First-principles data

crystal; system; method; remark; result
densified amorphous SiO2; one NH3 molecule, at one cell's lowest site, centred 2.37 Å from the nearest atom of the undisturbed glass, closest contact N to Si 2.05 Å, at rest; r2SCAN+rVV10; the glass is a bond-switching model; "harmonic vibrational frequency of the guest's 7th highest mode with the glass atoms frozen 760 cm⁻¹; harmonic vibrational frequency of the guest's 8th highest mode with the glass atoms frozen 710 cm⁻¹; harmonic vibrational frequency of the guest's 9th highest mode with the glass atoms frozen 370 cm⁻¹; harmonic vibrational frequency of the guest's 10th highest mode with the glass atoms frozen 240 cm⁻¹; harmonic vibrational frequency of the guest's 11th highest mode with the glass atoms frozen 200 cm⁻¹; harmonic vibrational frequency of the guest's 12th highest mode with the glass atoms frozen 130 cm⁻¹"
Si40O40N18C10H14 model of amorphous SiOCN with 11 at.% hydrogen; one H2O molecule, guest at the saddle point, in the migration bottleneck of one glass model, centred 3.09 Å from the nearest atom before gas insertion, tightest contact H to O 2.18 Å; r2SCAN+rVV10; "the glass is a bond-switching model; for the intact gas, which may also react with the glass; the top is approximate, as no saddle converged"; "harmonic wavenumber ν̃ of the highest-frequency guest mode in a rigid glass matrix 3810 cm⁻¹; 2nd highest harmonic normal-mode frequency of the gas species with the glass network fixed 3710 cm⁻¹; harmonic vibrational frequency of the guest's 3rd highest mode with the glass atoms frozen 1630 cm⁻¹; harmonic vibrational frequency of the guest's 4th highest mode with the glass atoms frozen 380 cm⁻¹; harmonic vibrational frequency of the guest's 5th highest mode with the glass atoms frozen 320 cm⁻¹; harmonic vibrational frequency of the guest's 6th highest mode with the glass atoms frozen 260 cm⁻¹"